DFT results

## tetragonal PbGa2PdCa (I4mm, #107)
DFT-r2SCAN results
average volume per atom: 22.1 Å³/atom

## Mn2B (I4/mcm)
DFT-r2SCAN results
lattice parameter along the a axis: 5.022 Å
c lattice constant: 4.070 Å
crystallographic density Dx: 7.811 g/cm³
average nearest-neighbor distance: 2.110 Å
minimum first-shell coordination distance d_min of B: 2.035 Å
largest B–ligand distance in the first coordination shell: 2.147 Å
measured: a = 5.148, c = 4.208 Å (CuAl2 type, X-ray diffraction), density = 7.2 g/cm³ (CuAl2 type, directly measured, not X-ray, direct density measurement)

## rhombohedral InS (R-3m, #166), [11-20]–[0001] shear strain: +1.5%
HSE06+D3 results
calculated bandgap energy: 1.74 eV
measured: unstrained InS (β, orthorhombic, Pnnm): band gap = 2.07 eV (indirect)

## BaSr5Si2O10 (Fmm2)
DFT-r2SCAN results
highest phonon frequency at q = 0 for the cell used in the calculation: 938.7 cm⁻¹
Ba3SiO5–Sr3SiO5 mixing energy (I4/mcm endmembers as reference): 23.31 meV atom⁻¹

## hexagonal ReMoSi (P-62m, #189)
TPSS results
average volume per atom: 14.1 Å³/atom

## B20 CoGe (P213)
RPA@r2SCAN results
heat of formation: -0.09 eV atom⁻¹

## SnGe (P-3m1), -0.8% biaxial strain in the (0001) plane
DFT-PBEsol results
density of states within about 0.2 eV of the Fermi energy: 0.246 states/eV per atom
average electron speed at the Fermi level: 4.776 10⁵ m/s
elastic strain energy: 1.052 meV atom⁻¹
mean in-plane stress σ∥ (positive = tensile): -0.746 GPa

## corundum-type In2S3, [0001]–[1-100] shear strain: +3%
DFT-HSE06 results
average nearest-neighbor distance: 2.553 Å
minimum first-shell coordination distance d_min of S: 2.548 Å
largest S–ligand distance in the first coordination shell: 2.743 Å